Simulation summary

Task: estimate the strained cells' stresses (r2SCAN+rVV10) result for orthorhombic CuPdSbS3 in P212121.
Answer: longitudinal (P-wave) modulus fed into AMSET 94 GPa

Task: estimate the r²SCAN result for the (201) face of tetragonal ErNi4As2 (erbium nickel arsenide) in P42/mnm (nonmagnetic calculation).
Answer: electron work function 4.25 eV

Task: estimate the r²SCAN result for orthorhombic Sc5In2O2 (scandium indium oxide) in Imma.
Answer: modulus of rigidity 49 GPa and elastic modulus (E) 124 GPa

Q: What does Boltzmann equation in r2SCAN give for orthorhombic ScCrO3 (scandium chromium oxide) in Pnma (remark: without scattering by spins)?
A: The lattice thermal conductivity anisotropy ratio κ_max/κ_min at 300 K (BTE, r2SCAN) is 1.33, the minimum over directions of the lattice thermal conductivity κl at 300 K from r2SCAN Boltzmann transport is 5.38 W/m·K and the average lattice thermal conductivity at 300 K (r2SCAN) is 6.2 W/m·K.

Q: What does r2SCAN+rVV10 give for Nd2Sb in I4/mmm?
A: The bulk modulus is 63 GPa.

Q: What does GGA-PBEsol give for monoclinic Ba4SI3 in P2/c (wavelength: 1550, thickness: 10)?
A: The smallest principal value of ħω_p is 2.29 eV, the second-highest principal plasma energy divided by the highest is 0.89, the width of the transparency window above the lowest plasmon is 1.57 eV, the reflectivity at 1550 nm is 85 %, the localized surface plasmon resonance quality factor −ε1/ε2 at 1550 nm is 1.65 and the L* colour parameter is 50.

Q: What does r2SCAN+rVV10 give for rhombohedral SnP3 (tin phosphide) in R-3m?
A: The bulk modulus is 52 GPa.

Q: What does r²SCAN give for AgGa2AsSe2 in I-4m2?
A: The modulus of rigidity is 24 GPa and the elastic modulus (E) is 64 GPa.

Task: estimate the r²SCAN result for the orthorhombic CdAsP (010) surface in I212121.
Answer: E_surf 0.60 J/m2

Task: estimate the Boltzmann equation in r2SCAN result for CuPt-ordered In0.5Ga0.5P in R3m.
Answer: relative coherence contribution to the lattice thermal conductivity at 300 K (BTE, r2SCAN) 0.00 %, lattice thermal conductivity anisotropy ratio κ_max/κ_min at 300 K (BTE, r2SCAN) 1.08, minimum over directions of the lattice thermal conductivity κl at 300 K from r2SCAN Boltzmann transport 42.45 W/m·K, mean fractional phonon linewidth at T = 300 K from r²SCAN Boltzmann transport calculations 0.50 % and average lattice thermal conductivity at 300 K (r2SCAN) 44.6 W/m·K

Q: What does HSE06, with r2SCAN's spin-orbit correction give for α-Na2PtO3 in C2/c?
A: The calculated photodiode band gap is 3.19 eV.

Task: estimate the r²SCAN result for the (211) surface of chalcopyrite AgInS2 in I-42d.
Answer: E_surf 0.55 J/m2

Task: estimate the r2SCAN+rVV10 result for rhombohedral TlGe3SbTe5 in R3m.
Answer: atomic volume 29.4 A^3/atom

Task: estimate the r2SCAN with the gap of HSE06, with independent particles result for tetragonal Sr4HfTi3O12 (strontium hafnium titanium oxide) in I4mm.
Answer: largest principal value of the long-wavelength refractive index n∞ 2.13 and oscillator energy in the single-oscillator model of refractive index dispersion 7.9 eV

Task: estimate the r²SCAN result for orthorhombic Nb3Rh7 intermetallic in Cmmm.
Answer: bulk modulus 262 GPa

Task: estimate the HSE result for orthorhombic Ta3O8 (tantalum oxide) in Pmc21.
Answer: calculated energy band gap 0.00 eV